Computed values

r2SCAN+rVV10 gives the band of the O-H stretch of hydrogen-bonded OH bonded to three Al (4 modes per cell) at the reacting site before the step O-H* + HfCl4 → O-HfCl3* + HCl on hydroxylated α-Al2O3(1-102) slab bearing 4.1 terminal and 4.1 bridged OH per square nanometer of surface (1.2 nm² supercell) (remark: such values missed their lab check in r2SCAN+rVV10) a harmonic wavenumber of the lowest mode in the band of 2857 1/cm and a max. harmonic freq. in the band of 2868 1/cm.
r2SCAN+rVV10 predicts that the band of the antisymmetric deformation of CH3 bonded to N (mixed with the antisymmetric deformation of CH3 bonded to C; scissor of CH2 bonded to C and N; 5 modes per cell) at the reacting site before the step O-H* + (O)2Hf(NEtMe)2* → (O)3Hf(NEtMe)* + HNEtMe (earlier: Hf(NEtMe)4 binds at O-H and loses NEtMe as HNEtMe, then the grafted group loses NEtMe as HNEtMe to another O-H) on amorphous SiO2 with 4.1 OH/nm² (1.5 nm² supercell) (remark: such values missed their lab check in r2SCAN+rVV10; one small patch, and a learned potential made the glass) has a harmonic wavenumber of the lowest mode in the band of 1460 1/cm, a max. harmonic freq. in the band of 1501 1/cm, a ν̃_harm (E ⊥ surface) of 1472 1/cm and a harmonic IR band position for light polarized parallel to the surface of 1487 1/cm.
r2SCAN+rVV10 gives the band of the Si-H stretch of SiH bonded to three Si (4 modes per cell) at the reacting site after the step Si-H* + MoOCl4 → Si-MoOCl3* + HCl on Si(100)-(2×1), with one H on each dimer atom (1.2 nm² cell) (remark: the product may have lower forms) a harmonic wavenumber of the lowest mode in the band of 2180 1/cm and a max. harmonic freq. in the band of 2195 1/cm.
r2SCAN+rVV10 gives the band of the Hf-F stretch of F bonded to three Hf (mixed with the skeletal bend at Hf bonded to four F and three O; skeletal bend at Hf bonded to five F and three O; 3 modes per cell) on fluorinated monoclinic HfO2(-111), with 18.3 F per nm² (1.3 nm² supercell) (remark: such values missed their lab check in r2SCAN+rVV10; less sure, as it couples to atoms that were held) a harmonic wavenumber of the lowest mode in the band of 357 1/cm and a max. harmonic freq. in the band of 361 1/cm.
r2SCAN+rVV10 gives the band of the symmetric C-H stretch of CH3 bonded to N (6 modes per cell) at the reacting site after the step Hf(NMe2)4 → Hf(NMe2)3* + NMe2* on (2×2)-O/Ru(0001), 0.25 ML in hcp hollow sites (1.0 nm² supercell) (remark: such values missed their lab check in r2SCAN+rVV10; the product may have lower forms) a harmonic wavenumber of the lowest mode in the band of 2917 1/cm and a max. harmonic freq. in the band of 2973 1/cm.
r2SCAN+rVV10 gives the band of the antisymmetric Al-N stretch of N bonded to three Al and Si (mixed with the skeletal bend at Al bonded to four N; the higher in wavenumber of 2 such; 2 modes per cell) at the reacting site after the step SiMe3(NMe2) → SiMe3* + NMe2* on pristine AlN(10-10) (0.9 nm² supercell) (remark: the product may have lower forms) a harmonic wavenumber of the lowest mode in the band of 650 1/cm and a max. harmonic freq. in the band of 657 1/cm.
r2SCAN+rVV10 gives the band of the Si-N stretch of NH2 bonded to Si (mixed with the bend of NH bonded to two Si; motion of the slab's own bonds; 2 modes per cell) at the reacting site after the step N-HfCl3* + NH3 → N-HfCl2(NH2)* + HCl (earlier: HfCl4 binds at N-H and loses Cl as HCl) on β-Si3N4(0001) with 6.0 NH2 and 6.0 NH per nm² (1.5 nm² cell) (remark: such values missed their lab check in r2SCAN+rVV10; the product may have lower forms) a harmonic wavenumber of the lowest mode in the band of 805 1/cm and a max. harmonic freq. in the band of 828 1/cm.